DFT results

gaseous ZrH(NHMe)3⁺, doublet, cation of: hydridotris(methylamido)zirconium by ωB97X-D3(BJ) => maximum N-Zr-N angle 117 °